Ni2YSi2 (I4/mmm), (110) single crystal, transport along [1-11], fully diffuse surface scattering (p = 0) by r²SCAN + a Boltzmann size-effect model (remark: not checked against measurements; its bulk resistivity comes from a calculation that missed its lab check) => resistivity at 295 K for a film thickness of 5 nm 21.3 μΩ·cm, resistivity at 295 K for a film thickness of 10 nm 17.7 μΩ·cm, resistivity at 295 K for a film thickness of 20 nm 15.9 μΩ·cm
rhodium monotelluride (P6_3/mmc), (11-20) single crystal, in-plane transport perpendicular to [0001], fully diffuse surface scattering (p = 0) by r²SCAN + a Boltzmann size-effect model (remark: not checked against measurements; its bulk resistivity comes from a calculation that missed its lab check) => resistivity at 295 K for a film thickness of 5 nm 40.2 μΩ·cm, resistivity at 295 K for a film thickness of 10 nm 33.8 μΩ·cm, resistivity at 295 K for a film thickness of 20 nm 30.7 μΩ·cm
D0a Ni3Mo, top surface (110), transport within that plane at right angles to [001], monocrystalline, completely diffuse boundary scattering, cell chosen with a < b by r²SCAN + a Boltzmann size-effect model (remark: not checked against measurements; its bulk resistivity comes from a calculation that missed its lab check) => resistivity at 295 K for a film thickness of 5 nm 35.3 μΩ·cm, resistivity at 295 K for a film thickness of 10 nm 29.8 μΩ·cm, resistivity at 295 K for a film thickness of 20 nm 26.9 μΩ·cm
hcp calcium metal, Fuchs–Sondheimer p = 0, no grain-boundary scattering, averaged over orientations by r²SCAN + a Boltzmann size-effect model => resistivity at 295 K for a film thickness of 5 nm 23.9 μΩ·cm, resistivity at 295 K for a film thickness of 10 nm 16.7 μΩ·cm, resistivity at 295 K for a film thickness of 20 nm 12.6 μΩ·cm, resistivity at 295 K for a film thickness of 50 nm 9.89 μΩ·cm
Ni5Al3 (Cmmm), (011) top surface, current along [100], single crystal with fully diffuse surfaces, with the a axis shorter than b by r²SCAN + a Boltzmann size-effect model (remark: not checked against measurements; its bulk resistivity comes from a calculation that missed its lab check) => resistivity at 295 K for a film thickness of 5 nm 23.2 μΩ·cm, resistivity at 295 K for a film thickness of 10 nm 17.1 μΩ·cm, resistivity at 295 K for a film thickness of 20 nm 13.8 μΩ·cm
Ni2SrGe (P6_3/mmc), (0001) single crystal, transport along [11-20], fully diffuse surface scattering (p = 0) by r²SCAN + a Boltzmann size-effect model (remark: not checked against measurements; its bulk resistivity comes from a calculation that missed its lab check) => resistivity at 295 K for a film thickness of 5 nm 10.1 μΩ·cm, resistivity at 295 K for a film thickness of 10 nm 9.01 μΩ·cm, resistivity at 295 K for a film thickness of 20 nm 8.39 μΩ·cm
CuNi2Ti (Pmmn), (101) top surface, current along [010], single crystal, fully diffuse surfaces, setting with a < b by r²SCAN + a Boltzmann size-effect model (remark: not checked against measurements; its bulk resistivity comes from a calculation that missed its lab check) => resistivity at 295 K for a film thickness of 5 nm 24.0 μΩ·cm, resistivity at 295 K for a film thickness of 10 nm 18.2 μΩ·cm, resistivity at 295 K for a film thickness of 20 nm 15.2 μΩ·cm
PdY (Cmcm), (110) single crystal, transport along [001], fully diffuse surface scattering (p = 0) by r²SCAN + a Boltzmann size-effect model (remark: not checked against measurements; its bulk resistivity comes from a calculation that missed its lab check) => resistivity at 295 K for a film thickness of 5 nm 16.5 μΩ·cm, resistivity at 295 K for a film thickness of 10 nm 13.5 μΩ·cm, resistivity at 295 K for a film thickness of 20 nm 12.1 μΩ·cm
Heusler GaNi2Sc, (110) single crystal, transport along [1-10], fully diffuse surface scattering (p = 0) by r²SCAN + a Boltzmann size-effect model (remark: not checked against measurements; its bulk resistivity comes from a calculation that missed its lab check) => resistivity at 295 K for a film thickness of 5 nm 35.9 μΩ·cm, resistivity at 295 K for a film thickness of 10 nm 28.3 μΩ·cm, resistivity at 295 K for a film thickness of 20 nm 24.7 μΩ·cm
InRuSc2 (P4/mmm), (101) single crystal, in-plane transport perpendicular to [010], fully diffuse surface scattering (p = 0) by r²SCAN + a Boltzmann size-effect model (remark: not checked against measurements; its bulk resistivity comes from a calculation that missed its lab check) => resistivity at 295 K for a film thickness of 5 nm 28.2 μΩ·cm, resistivity at 295 K for a film thickness of 10 nm 19.5 μΩ·cm, resistivity at 295 K for a film thickness of 20 nm 14.8 μΩ·cm
Al (Fm-3m), averaged over orientations, single crystal with fully diffuse surfaces by RPBE + a Boltzmann size-effect model => resistivity at 295 K for a film thickness of 5 nm 7.03 μΩ·cm, resistivity at 295 K for a film thickness of 10 nm 4.93 μΩ·cm, resistivity at 295 K for a film thickness of 20 nm 3.75 μΩ·cm, resistivity at 295 K for a film thickness of 50 nm 3.00 μΩ·cm
TiRh3 (Pm-3m), averaged over orientations, single crystal with fully diffuse surfaces by r²SCAN+SOC + a Boltzmann size-effect model (remark: not checked against measurements; its bulk resistivity comes from a calculation that missed its lab check) => resistivity at 295 K for a film thickness of 5 nm 19.7 μΩ·cm, resistivity at 295 K for a film thickness of 10 nm 16.0 μΩ·cm, resistivity at 295 K for a film thickness of 20 nm 14.1 μΩ·cm, resistivity at 295 K for a film thickness of 50 nm 13.0 μΩ·cm